Calculated properties

compound, symmetry, case, theory, result
La4Zn3As8, P-42m, "wavelength: 633, thickness: 10", r²SCAN+rVV10, chroma C* 5; share of sunlight that a flat surface absorbs 54 %; transmittance of daylight through a film 10 nm thick 42 %; width of the hyperbolic range of photon energy 0.73 eV; contrast of the reflectance between polarisations at 633 nm 11 points
Y2Sb2TeI, P4/nmm, "wavelength: 633, thickness: 10", DFT-PBE, chroma C* 3; share of sunlight that a flat surface absorbs 55 %; transmittance of daylight through a film 10 nm thick 38 %; width of the hyperbolic range of photon energy 0.47 eV; contrast of the reflectance between polarisations at 633 nm 2 points
Y2Mg2Ru, I4/mmm, "wavelength: 633, thickness: 10", DFT-r2SCAN, chroma C* 2; share of sunlight that a flat surface absorbs 39 %; share of daylight that a film 10 nm thick passes 24 %; width of the hyperbolic range of photon energy 0.00 eV
TaRhP2, P63/mmc, "wavelength: 633, thickness: 10", DFT-r2SCAN, chroma C* 11; share of sunlight that a flat surface absorbs 45 %; transmittance of daylight through a film 10 nm thick 32 %; width of the hyperbolic range of photon energy 0.00 eV; contrast of the reflectance between polarisations at 633 nm 7 points